First-principles data

When Pd3P2S8 [No. 164] is calculated with r2SCAN+rVV10, the electron mass (in the ab plane) is 1.5 m_e and the electron mass (along c) is 0.99 m_e.
When LiAg3Np2S6 [No. 12] is calculated with r²SCAN, the electron mass (along b) is 6.1 m_e, the electron mass (at 14° from [101]) is 20 m_e and the electron mass (at 24° from [10−1]) is 39 m_e.
We ran r2SCAN+U on Ca2V(PO4)(P2O7) [No. 14] and found that its electron mass (along c) is 22 m_e.
When K4ReO4 [No. 12] is calculated with r²SCAN, the electron mass (at 18° from the normal to the ab plane) is 6.6 m_e, the electron mass (along b) is 19 m_e and the electron mass (at 18° from a) is 31 m_e.
When K2MnZr2Se6 [No. 12] is calculated with r2SCAN+rVV10, the electron mass (at 3° from a) is 0.71 m_e, the electron mass (along b) is 0.88 m_e and the electron mass (at 3° from the normal to the ab plane) is 2.8 m_e.
When Tl3Mn2PdCl9 [P-3m1] is calculated with r2SCAN+U+rVV10, the electron mass (in the ab plane) is 0.54 m_e.
We ran r2SCAN+rVV10 on C13H18N4O2 [No. 2] and found that its electron mass (at 13° from [1−11]) is 4.5 m_e, its electron mass (at 10° from [10−1]) is 16 m_e and its electron mass (at 14° from [110]) is 35 m_e.
When Mg7(HAsO4)4(AsO4)2 [No. 2] is calculated with r²SCAN, the electron mass (at 18° from the normal to the bc plane) is 0.44 m_e, the electron mass (at 19° from [01−1]) is 0.46 m_e and the electron mass (at 8° from [1−1−1]) is 0.48 m_e.
When KLiMgBr4 [No. 11] is calculated with r2SCAN+rVV10, the electron mass (along [101]) is 0.36 m_e, the electron mass (along b) is 0.37 m_e and the electron mass (at 16° from [10−1]) is 0.38 m_e.
When Tl2CS3 [No. 15] is calculated with r2SCAN+rVV10, the electron mass (at 5° from the normal to the bc plane) is 0.64 m_e, the electron mass (along b) is 0.74 m_e and the electron mass (at 5° from c) is 1.1 m_e.
When RbYTe2O8 [No. 15] is calculated with r²SCAN, the electron mass (at 5° from the normal to the ab plane) is 0.43 m_e, the electron mass (at 5° from a) is 0.58 m_e and the electron mass (along b) is 0.64 m_e.
When C13H22O [No. 4] is calculated with r2SCAN+rVV10, the electron mass (along b) is 3.6 m_e.
We ran r²SCAN on CuIrS2 [P2/m] and found that its electron mass (at 9° from [10−1]) is 0.28 m_e, its electron mass (along b) is 0.41 m_e and its electron mass (at 10° from [101]) is 0.44 m_e.
When Y2O2Te [No. 70] is calculated with r²SCAN, the electron mass (along c) is 0.58 m_e, the electron mass (along a) is 0.68 m_e and the electron mass (along b) is 1.5 m_e.
We ran r2SCAN+rVV10 on Sr3Al2P4 [Pnnm] and found that its electron mass (along c) is 0.14 m_e, its electron mass (along b) is 1.2 m_e and its electron mass (along a) is 1.5 m_e.
When ZnGa2Te3S [No. 1] is calculated with r2SCAN+rVV10, the electron mass (at 8° from [10−1]) is 0.17 m_e, the electron mass (at 21° from the normal to the ac plane) is 0.20 m_e and the electron mass (at 25° from [1−11]) is 0.43 m_e.
When Cs2TeI2Cl4 [No. 139] is calculated with r2SCAN+rVV10, the electron mass (in the ab plane) is 0.89 m_e and the electron mass (along c) is 0.18 m_e.
When CsNaThO3 [No. 11] is calculated with r²SCAN, the electron mass (normal to the ab plane) is 0.50 m_e, the electron mass (along b) is 0.53 m_e and the electron mass (along a) is 0.82 m_e.
We ran r²SCAN on AlAsO4 [No. 82] and found that its electron mass (in the ab plane) is 0.58 m_e and its electron mass (along c) is 0.54 m_e.
We ran r²SCAN on Tl2Ag2NpS4 [No. 12] and found that its electron mass (at 16° from the normal to the bc plane) is 2.8 m_e, its electron mass (along b) is 3.1 m_e and its electron mass (at 16° from c) is 10 m_e.
When Sc3GaTe6 [No. 36] is calculated with r2SCAN+rVV10, the electron mass (along c) is 0.56 m_e, the electron mass (along b) is 0.83 m_e and the electron mass (along a) is 1.2 m_e.
When C30H22Co2N4O10 [No. 2] is calculated with r2SCAN+rVV10, the electron mass (at 2° from [101]) is 0.80 m_e, the electron mass (at 11° from [10−1]) is 4.8 m_e and the electron mass (normal to the ac plane) is 45 m_e.
When SiCl2 [No. 15] is calculated with r2SCAN+rVV10, the electron mass (along a) is 2.1 m_e, the electron mass (along b) is 2.7 m_e and the electron mass (normal to the ab plane) is 3.5 m_e.
We ran r2SCAN+U on Sn2MoO6 [No. 136] and found that its electron mass (in the ab plane) is 42 m_e and its electron mass (along c) is 12 m_e.